r2SCAN+rVV10 predicts that monoclinic (P21/c) HfO2 with Ti on 12.5% of the cation sites (stress-free, one quasi-random Hf28Ti4O64 cell) (remark: not checked against measurements) has a computed band gap (counting any defect levels) of 3.3 eV.
PBEsol on r2SCAN geometries predicts that Ta on Si's site in MoSi2 [I4/mmm] (rich limits set by the pure elements or spontaneous vacancies, ignoring other compounds) (remark: not checked against measurements; may not be converged with the cell's size) has a solution energy (Mo-rich, Ta from bulk Ta) of 1.66 eV and a solution energy (Si-rich, Ta from bulk Ta) of 2.56 eV.